Computed values

Within GGA-PBEsol, Ti3CrCN (#38) is found to have a total magnetic moment per atom of 0.1 μB/atom.
Within GGA-PBEsol, Mg2Ga (#189) is found to have a density of states within about 0.2 eV of the Fermi energy of 0.330 states/eV per atom and a relative energy E_rel (reference: P-62c structure) of -4.02 meV per atom.
Within r²SCAN, Cu2Se (#224) is found to have a Poisson's ratio ν_H in the Hill approximation of 0.494.
Rb2MgCl2Br2 (#139) was studied in SevenNet-l3i5 (machine-learned potential), where its G_Hill equals 6.52 GPa, its isotropic Young's modulus in the Voigt–Reuss–Hill (VRH) scheme equals 17.38 GPa, its C11 equals 33.25 GPa, its C12 equals 13.08 GPa, its C13 equals 9.04 GPa and its C33 equals 28.07 GPa.
Within r²SCAN, Be4Hg3S6Se (#160) is found to have a V/N of 19 Å3/atom.
Cr2Ru (#164) was studied in r²SCAN (remark: doubtful), where its transverse acoustic velocity v_T in polycrystalline form equals 2.718 km s⁻¹ and its Debye temperature (elastic) equals 383.6 K.
Within rev-vdW-DF2, ordered SnS0.5Te0.5 (#123) is found to have a reflectance at 589 nm of 69.40 %, an optical constant n at 589 nm of 4.218, an Im(ñ) at 589 nm of 5.284, an optical constant n at 193 nm of 1.282 and an Im(ñ) at 193 nm of 1.735.
Ga5ScN6 (#25) was studied in GFN1-xTB (tight binding), where its G_Hill equals 43.86 GPa, its isotropic Young's modulus in the Voigt–Reuss–Hill (VRH) scheme equals 115.3 GPa, its Poisson's ratio ν_H in the Hill approximation equals 0.314, its longitudinal wave speed c_L in a polycrystal equals 5.482 km s⁻¹, its transverse acoustic velocity v_T in polycrystalline form equals 2.853 km s⁻¹ and its Debye temperature (elastic) equals 412.2 K.
Within MACE-MPA-0 (machine-learned potential), Ta2MoOs (#225) is found to have an enthalpy of formation of -0.4 eV/atom.
ordered La4PTe2Se0.5S0.5 (#12) was studied in r²SCAN, where its Debye temperature (elastic) equals 258.5 K.
AlAsS2 (#13) was studied in WC, where its density of states within about 0.2 eV of the Fermi energy equals 0.160 states/eV per atom.
Within HSE03, C6H6AlIO2 (P-1) (remark: doubtful) is found to have a m_e* of 4.30 m_e.
Within GGA-PBEsol, WNi7 (#187) is found to have a C44 of 74.40 GPa, a Poisson's ratio ν_H in the Hill approximation of 0.329, a longitudinal wave speed c_L in a polycrystal of 5.829 km s⁻¹, a transverse acoustic velocity v_T in polycrystalline form of 2.946 km s⁻¹ and a Debye temperature (elastic) of 442.7 K.
Within r²SCAN, MoRu2 (#12) (+2% uniaxial strain along [100]) is found to have a density of states within about 0.2 eV of the Fermi energy of 0.797 states/eV per atom, an elastic strain energy of 6.899 meV per atom and an applied uniaxial stress (σ > 0 for tension) of 7.657 GPa.
Y2O2Te (#139) (+2% biaxial strain in the (110) plane) was studied in DFT-LDA, where its reciprocal of the direction-averaged inverse hole effective mass equals 0.427 m_e.
Within rigid-ion Morse (force field), ordered Mg0.4Zn0.6O (#44) (-1.5% biaxial strain in the (001) plane) is found to have an elastic strain energy of 1.315 meV per atom and a mean in-plane stress σ_∥ (positive = tensile) of -1.227 GPa.
Within PET-OMat-S (machine-learned potential), BaPbMnO4 (#107) is found to have a V/N of 15 Å3/atom.
CrV3P4 (#6) (+2% biaxial strain in the (001) plane) was studied in GGA-PBEsol, where its V/N equals 13 Å3/atom.
Li6TaBiO8 (#42) (-3% uniaxial strain along [010]) was studied in evGW0@r2SCAN, where its calculated E_g (direct) equals 4.941 eV.
Within rev-vdW-DF2, Zr2TiVS8 (#164) is found to have a total magnetic moment per atom of 0.1 μB/atom.
Within WC, V3NiN (#221) (on the lattice of V3PtN) is found to have a calculated energy band gap of 0.0 eV.
Within GGA-PBEsol, Sc2Pd4ZnIn (R-3m) (+0.75% biaxial strain in the (11-20) plane) is found to have a density of states within about 0.2 eV of the Fermi energy of 0.542 states/eV per atom, an elastic strain energy of 1.099 meV per atom and a mean in-plane stress σ_∥ (positive = tensile) of 1.506 GPa.
AmOCl (#129) was studied in PBEsol+SOC, where its total magnetic moment per atom equals 1.9 μB/atom.
Y3LuSc2O9 (#156) was studied in r²SCAN, where its calculated E_g (direct) equals 4.207 eV.
Rb3NbO4 (#121) (+3% biaxial strain in the (100) plane) was studied in r²SCAN, where its calculated E_g (direct) equals 3.726 eV.
ordered NbW0.5Mo0.5 (#225) was studied in GGA-PBEsol, where its K_0 equals 244 GPa.
Within vdW-DF, ZnHfO3 (#161) is found to have a m_e* of 0.40 m_e.
In2Ga3P5 (Imm2) (+0.8% biaxial strain in the (100) plane) was studied in r2SCAN+D4, where its V/N equals 22 Å3/atom.
Ru2In3Pb (Pmna) was studied in GGA-PBEsol, where its longitudinal wave speed c_L in a polycrystal equals 4.263 km s⁻¹, its transverse acoustic velocity v_T in polycrystalline form equals 2.339 km s⁻¹ and its Debye temperature (elastic) equals 279.9 K.
Pu2Co (P-62m) (+3.6% biaxial strain in the (0001) plane) was studied in r²SCAN (remark: doubtful: it relaxed to a cell whose proportions differ from the given one's by over 8%), where its calculated energy band gap equals 0.0 eV.
AgIn2Bi (#160) was studied in r²SCAN, where its enthalpy of formation equals 0.1 eV/atom.
CoPd2NiSi4 (#6) was studied in MACE-MPA-0 (machine-learned potential), where its G_Hill equals 67.81 GPa, its isotropic Young's modulus in the Voigt–Reuss–Hill (VRH) scheme equals 179.1 GPa, its Poisson's ratio ν_H in the Hill approximation equals 0.321, its longitudinal wave speed c_L in a polycrystal equals 6.106 km s⁻¹, its transverse acoustic velocity v_T in polycrystalline form equals 3.138 km s⁻¹ and its Debye temperature (elastic) equals 441.1 K.